Calculated properties

| compound | space group | system | method | remark | result |
|---|---|---|---|---|---|
| Zr₄Al₃ | P6/mmm | V_{Zr}-Oᵢ associate, zirconium vacancy on the 2e site | RPBE | not checked against measurements; a lower pair with a displaced host atom isn't counted | ΔEf relative to the most stable O site (Zr-rich limit set by E_f = 0 for a native defect) 2.07 eV; ΔEf relative to the most stable O site (Al-rich limit set by E_f = 0 for a native defect) 0.88 eV; formation energy above that of the most favorable O site, for chemical potentials at the middle of their allowed range 1.48 eV |
| YSi | Cmcm | interstitial O next to a vacancy of Y, in a hole beside the vacant site | RPBE | not checked against measurements; probably only metastable against splitting into two defects | ΔEf relative to the most stable O site (Y-rich limit set by E_f = 0 for a native defect) 4.99 eV; ΔEf relative to the most stable O site (Si-rich limit set by E_f = 0 for a native defect) 0.88 eV; formation energy above that of the most favorable O site, for chemical potentials at the middle of their allowed range 2.49 eV |